First-principles data

Task: estimate the r2SCAN result for InGaZnO4:Nb (R3m, 11.1% substitution on the Ga site, [Nb] = 1.4×10²¹ cm⁻³) (Ga and Zn on separate crystal planes, periodically arranged neutral dopants, cell fixed to the undoped r2SCAN one, site point group m, spin-orbit interaction omitted) (remark: not checked against measurements; another form is close in energy, and other methods may prefer it).
Answer: mean energy of the second-lowest majority-spin Nb d level in the conduction band (above the valence band edge) 4.02 eV, bottom of the second-lowest majority-spin Nb d level in the conduction band (above the valence band edge) 3.72 eV, top of the second-lowest majority-spin Nb d level in the conduction band (above the valence band edge) 4.36 eV, filling of the second-lowest majority-spin Nb d level in the conduction band 0.0 % and share on Nb of the second-lowest majority-spin Nb d level in the conduction band 58 %

Task: estimate the r2SCAN result for Nb-doped β-Ga2O3 (C2/m, 8.33% of Ga sites substituted, 3.2×10²¹ cm⁻³) (ordered array of neutral impurities, 6 nearest-neighbor O, pure host's r2SCAN lattice, local symmetry Cs, spin-orbit coupling neglected) (remark: not checked against measurements; dopant states pin the Fermi level, so the carrier count is an estimate).
Answer: mean energy of the second-lowest majority-spin Nb d level in the conduction band (above the valence band edge) 3.96 eV, bottom of the second-lowest majority-spin Nb d level in the conduction band (above the valence band edge) 3.78 eV, top of the second-lowest majority-spin Nb d level in the conduction band (above the valence band edge) 4.03 eV, filling of the second-lowest majority-spin Nb d level in the conduction band 82 % and share on Nb of the second-lowest majority-spin Nb d level in the conduction band 78 %